{"formula": "AgAuB₂C₂", "sg": "P-3m1", "xc": "rev-vdW-DF2", "electronic density of states near the Fermi level (within about 0.2 eV) [states/eV per atom]": 0.234}
{"formula": "TiRu₃Al₆", "sg": "Amm2", "case": "P = 10 GPa", "xc": "GGA-PBE", "electronic density of states near the Fermi level (within about 0.2 eV) [states/eV per atom]": 0.394}
{"formula": "LaIrGe₃", "sg": "I4mm", "case": "+1% equibiaxial strain in (001)", "xc": "GGA-PBEsol", "electronic density of states near the Fermi level (within about 0.2 eV) [states/eV per atom]": 0.321, "E_strain [meV atom⁻¹]": 2.228, "mean in-plane stress σ∥ (positive = tensile) [GPa]": 1.839}
{"formula": "Li₄InGe", "sg": "P-6m2", "xc": "PW91", "electronic density of states near the Fermi level (within about 0.2 eV) [states/eV per atom]": 0.325}
{"formula": "MoNi₃Ge₂Si₂", "sg": "Pm", "xc": "GGA-PBEsol", "electronic density of states near the Fermi level (within about 0.2 eV) [states/eV per atom]": 0.475}
{"formula": "V₃Al", "sg": "Pm-3n", "case": "ferromagnetic order", "xc": "GGA-PBE", "electronic density of states near the Fermi level (within about 0.2 eV) [states/eV per atom]": 1.804, "spin polarization around the Fermi energy [%]": -0.48, "maximum local spin moment [Bohr magnetons]": 0.229}
{"formula": "HfSiC₂", "sg": "Pmm2", "xc": "rev-vdW-DF2", "electronic density of states near the Fermi level (within about 0.2 eV) [states/eV per atom]": 0.362, "Fermi velocity averaged over the Fermi surface [10⁵ m/s]": 5.960}
{"formula": "TiNb4C2N3", "sg": "R-3m", "xc": "GGA-PBE", "electronic density of states near the Fermi level (within about 0.2 eV) [states/eV per atom]": 0.401}
{"formula": "CdSnHg2S4", "sg": "Pmmm", "xc": "r²SCAN", "electronic density of states near the Fermi level (within about 0.2 eV) [states/eV per atom]": 0.172}
{"formula": "KFe2Se2", "sg": "I4/mmm", "case": "at 1.5 GPa", "xc": "GGA-PBE", "remark": "doubtful", "electronic density of states near the Fermi level (within about 0.2 eV) [states/eV per atom]": 0.508}
{"formula": "K₂OsCl₄Br₂", "sg": "Imm2", "xc": "GGA-PBEsol", "electronic density of states near the Fermi level (within about 0.2 eV) [states/eV per atom]": 0.539, "spin polarization around the Fermi energy [%]": -98.25, "maximum local spin moment [Bohr magnetons]": 1.409}
{"formula": "BiRuO₃", "sg": "R3c", "xc": "GGA-PBEsol", "electronic density of states near the Fermi level (within about 0.2 eV) [states/eV per atom]": 0.680}
{"formula": "Si₂CGe", "sg": "Pmn2₁", "case": "-0.75% equibiaxial strain in (001)", "xc": "GFN1-xTB (tight binding)", "electronic density of states near the Fermi level (within about 0.2 eV) [states/eV per atom]": 0.066, "E_strain [meV atom⁻¹]": 1.077, "mean in-plane stress σ∥ (positive = tensile) [GPa]": -1.397}
{"formula": "Ag3Cu3Sn2", "sg": "Pmm2", "case": "at 10 GPa", "xc": "GGA-PBE", "electronic density of states near the Fermi level (within about 0.2 eV) [states/eV per atom]": 0.256}
{"formula": "HfTa₂C₂Si", "sg": "P-3m1", "xc": "PW91", "electronic density of states near the Fermi level (within about 0.2 eV) [states/eV per atom]": 0.583}
{"formula": "VTe₂", "case": "two-dimensional structure, uniaxially strained in-plane by +2.25%, normal to a shortest lattice vector, remaining dimensions unchanged", "xc": "LDA", "remark": "doubtful", "electronic density of states near the Fermi level (within about 0.2 eV) [states/eV per atom]": 0.715, "spin polarization around the Fermi energy [%]": -12.03}